First-principles data

CrB-type YGe, -2.4% uniaxial strain along [100] by r²SCAN → density of states within about 0.2 eV of the Fermi level 0.492 states/eV per atom, mean Fermi velocity 4.670 10⁵ m/s, uniaxial stress, positive in tension -2.970 GPa
Al₃Fe₄ (I4/mmm, tetragonal) by BLYP → density of states within about 0.2 eV of the Fermi level 0.639 states/eV per atom, spin polarisation near the Fermi level -18.32 %, largest spin moment on one atom 2.225 μB
GaNi₂Pd (P4/mmm, tetragonal), +1.6% biaxial strain in the (110) plane by MS-PBEl → density of states within about 0.2 eV of the Fermi level 0.520 states/eV per atom, mean Fermi velocity 3.205 10⁵ m/s, spin polarisation near the Fermi level -59.98 %, largest spin moment on one atom 0.512 μB, energy relative to the unstrained cell 6.007 meV/atom, mean in-plane stress, positive in tension 5.044 GPa
Ni₂PtSi₂ (P4/mbm, tetragonal) by LDA (VWN) → density of states within about 0.2 eV of the Fermi level 0.165 states/eV per atom
VSb2 (I4/mcm), -3% biaxial strain in the (110) plane by HISS → density of states within about 0.2 eV of the Fermi level 0.350 states/eV per atom, energy relative to the unstrained cell 33.54 meV/atom, mean in-plane stress, positive in tension -9.874 GPa
MoZrS₃Te (P3m1, trigonal), at 4 GPa by DFT-LDA → density of states within about 0.2 eV of the Fermi level 0.666 states/eV per atom, largest spin moment on one atom 0.000 μB
RuCuCaSi₂ (I-4m2, tetragonal) by GGA-PBEsol → density of states within about 0.2 eV of the Fermi level 0.549 states/eV per atom, shear modulus (Hill average) 61.65 GPa, Young's modulus (Hill average) 157.7 GPa, elastic constant C11 182.8 GPa, elastic constant C12 74.70 GPa, elastic constant C13 91.59 GPa
In₃Se₂S₂ (C2/m, monoclinic), -3% biaxial strain in the (001) plane by HSE → density of states within about 0.2 eV of the Fermi level 0.175 states/eV per atom, energy relative to the unstrained cell 14.42 meV/atom, mean in-plane stress, positive in tension -3.276 GPa
Zr₂Hf₂N₃ (I4/mmm, tetragonal), on the lattice of Hf2Nb2N3 by HSE → density of states within about 0.2 eV of the Fermi level 0.370 states/eV per atom
CuPt₂W (Pmmm, orthorhombic), on the lattice of WRh2Cu by r²SCAN → density of states within about 0.2 eV of the Fermi level 0.715 states/eV per atom, mean Fermi velocity 4.098 10⁵ m/s, Drude plasma energy (mean over directions) 5.720 eV, resistivity times mean free path, ρλ (mean over directions) 8.343 10⁻¹⁶ Ω m²
Ti2W (Cmcm) by r²SCAN → density of states within about 0.2 eV of the Fermi level 1.170 states/eV per atom
CuAg (P4/nmm, tetragonal) by optB86b-vdW → density of states within about 0.2 eV of the Fermi level 0.280 states/eV per atom, mean Fermi velocity 10.95 10⁵ m/s
AlSi (P21/m) by r²SCAN-L → density of states within about 0.2 eV of the Fermi level 0.317 states/eV per atom, mean Fermi velocity 11.22 10⁵ m/s
InSc₂Al (Pmmm, orthorhombic) by WC → density of states within about 0.2 eV of the Fermi level 0.878 states/eV per atom, mean Fermi velocity 2.657 10⁵ m/s
antiperovskite AlTi₃C by OFR2 → density of states within about 0.2 eV of the Fermi level 0.591 states/eV per atom
Mn₄TiSc (F-43m, cubic), -2% biaxial strain in the (111) plane by r²SCAN (remark: doubtful) → density of states within about 0.2 eV of the Fermi level 0.796 states/eV per atom, spin polarisation near the Fermi level 41.97 %, largest spin moment on one atom 2.725 μB, energy relative to the unstrained cell 1.734 meV/atom, mean in-plane stress, positive in tension -0.888 GPa
B2 NiMn (Pm-3m), +4.5% uniaxial strain along [001] by r²SCAN+SOC → density of states within about 0.2 eV of the Fermi level 0.380 states/eV per atom, largest spin moment on one atom 3.815 μB, largest orbital moment on one atom, in size 0.047 μB
AlNb₂C (R-3m, rhombohedral) by r²SCAN+SOC → density of states within about 0.2 eV of the Fermi level 0.559 states/eV per atom, mean Fermi velocity 4.173 10⁵ m/s
CoIrV (P6₃/mmc, hexagonal), -0.75% biaxial strain in the (0001) plane by SG4 → density of states within about 0.2 eV of the Fermi level 0.720 states/eV per atom, energy relative to the unstrained cell 3.030 meV/atom, mean in-plane stress, positive in tension -5.215 GPa
Au₂IrRu (I-4m2, tetragonal) by r²SCAN+SOC → density of states within about 0.2 eV of the Fermi level 1.087 states/eV per atom
Cu₂AgBa₂ (R-3m, rhombohedral) by SOGGA (remark: doubtful) → density of states within about 0.2 eV of the Fermi level 0.705 states/eV per atom
MoTaGe₂Si₂ (Amm2, orthorhombic) by r²SCAN → density of states within about 0.2 eV of the Fermi level 0.263 states/eV per atom
AuLuSi (P6₃/mmc, hexagonal), on the lattice of LaAuSi by HSE12 → density of states within about 0.2 eV of the Fermi level 0.349 states/eV per atom
Zn₂Pt₂La (P4/mmm, tetragonal) by MS2 → density of states within about 0.2 eV of the Fermi level 0.462 states/eV per atom
MgAg4Zn2Ga (P4/mmm) by HSE (remark: doubtful: it relaxed to a cell whose proportions differ from the given one's by over 8%) → density of states within about 0.2 eV of the Fermi level 0.213 states/eV per atom
GaZr₂Si₂ (C2/c, monoclinic) by DFT-LDA → density of states within about 0.2 eV of the Fermi level 0.486 states/eV per atom
Zn₂ZrAg (P4/mmm, tetragonal) by DFT-LDA → density of states within about 0.2 eV of the Fermi level 0.564 states/eV per atom, mean Fermi velocity 5.718 10⁵ m/s
CdY₂La (Pmm2, orthorhombic) by HISS+SOC → density of states within about 0.2 eV of the Fermi level 0.893 states/eV per atom, mean Fermi velocity 2.544 10⁵ m/s
Ni₆TaHf (P-6m2, hexagonal) by AM05 → density of states within about 0.2 eV of the Fermi level 0.459 states/eV per atom
WTaGeSi₃ (P4mm, tetragonal) by BEEF-vdW → density of states within about 0.2 eV of the Fermi level 0.232 states/eV per atom
AgSbSe (C2/m, monoclinic) by r²SCAN → density of states within about 0.2 eV of the Fermi level 0.142 states/eV per atom
Zr2Si (I4/mcm), -0.8% biaxial strain in the (001) plane by HSE → density of states within about 0.2 eV of the Fermi level 0.379 states/eV per atom, energy relative to the unstrained cell 2.017 meV/atom, mean in-plane stress, positive in tension -2.272 GPa